First-principles data

When an O atom (bonded to 3 Ga; 3.61 Å from the defect) at an O vacancy holding two H (charge +2; as one H on metal and a hydroxyl; the missing O was bonded to 1 In, 1 Ga and 2 Zn; nearest metals Zn at 1.9 Å, Zn at 2.0 Å, Ga at 2.2 Å, In at 2.4 Å and Ga at 3.5 Å) in In-Ga-Zn oxide (amorphous, 1:4:1 metal atomic ratio) is calculated with DFT (r2SCAN) (remark: such values missed their lab check; a learned potential made the glass; the structure isn't a minimum in HSE06), the ¹⁷O NMR quadrupolar coupling parameter C_Q is 5.59 MHz and the asymmetry ηQ of the quadrupole coupling tensor is 0.69. We ran RPBE at r²SCAN's lattice on the (v_O–Si_Hf) defect complex in o-HfO2 (Pca21, No. 29) (charge +1, at a 4-fold site of O, C1 symmetry, atom: the defect's Si, with 6 O as neighbours) and found that its highest local vibrational mode (LVM) frequency with only this atom allowed to move is 498 cm^-1. When the ligand substitution [Zr(C2H3O2)(OH)(H2O)5]²⁺ + C2H4O2 ⇄ [Zr(C2H3O2)2(H2O)4]²⁺ + 2 H2O in aqueous medium (ligand, in any protonation state: acetate) is calculated with r²SCAN-D4/SMD//B3LYP-D4 with 12 explicit outer waters (remark: not checked against measurements, and ωB97M-V/SMD's mean absolute error on binding constants is 2.5 log units), the logarithmic equilibrium constant log K at 25 °C is 2.0. We ran PW6B95-D3(BJ)//ωB97X-D3(BJ) on the product complex of the gas-phase protolysis Hf(N(CH3)2)3Cp + HCOOH → Hf(N(CH3)2)3(HCOO) + CpH (singlet spin state) (remark: not checked against measurements) and found that its H − H(separated reactants) at 298 K is -53.7 kJ mol⁻¹. When AlCpI2 adsorbed on Al/Cu-terminated η2-CuAl(001) (axes b < c < a) is calculated with detailed balance with unit sticking on RPBE//rev-vdW-DF2 (remark: the same calculation in rev-vdW-DF2 missed its lab check on binding energies; an adsorbate's ring lies on the surface, and has nearly left its metal), the log10 of the rate constant for desorption in s⁻¹ at 200 °C is 8.4, the log10 of the rate constant for desorption in s⁻¹ at 300 °C is 10.3 and the log10 of the rate constant for desorption in s⁻¹ at 400 °C is 11.5. When a Zn atom (with a share of the trapped electrons; neighbours O at 2.08, 2.08, 2.08 and 2.30 Å; nearest metal Zn at 2.53 Å; 1.79 Å from the defect) at an O vacancy with one H 3.5 Å away (charge -1; as H on metal; the missing O was bonded to 3 In and 1 Zn; the metals nearest to the vacant site are Zn at 1.5 Å, Zn at 1.7 Å, Zn at 1.8 Å, Zn at 2.4 Å and Zn at 3.2 Å) in a-InGaZnO4 is calculated with HSE06 on r²SCAN geometries (remark: such values missed their lab check; a learned potential made the glass; metals trap two of the electrons, and in HSE06 such forms are almost never as stable as charge +1; includes a lasting rearrangement of the glass), the ⁶⁷Zn quadrupolar coupling constant C_Q is 14.3 MHz and the asymmetry ηQ of the quadrupole coupling tensor is 0.20. We ran B3LYP-D4/C-PCM on the sixth intermediate in the aqueous cleavage of the Si-O bond of Si(NH2)2(OH)-OSiH3 (a cluster model of silicon oxynitride) by HF with HCl (3 further explicit waters, etchant at 1 mol/L, its parts already together, associative path; at this point: adduct) and found that its Si–O_LG distance (LG: leaving group) is 1.940 Å, its Si–F bond distance (new bond) is 1.698 Å and its ∠(new bond, bond to LG) is 82 deg. We ran RPBE//r²SCAN+rVV10 on the removal of one surface atom as AlF3(g) on F-substituted (3.2 N per nm², 3 F per N removed) AlN(10-10) with one F atop each top Al and one H atop each top N (surface area of 0.93 nm² per cell) (remark: not checked against measurements; a rebuilt layer, which a real surface needn't reach; an upper bound) and found that its ΔE_removal at the most favorable site found, with any ligands drawn from the surface is 1.05 eV.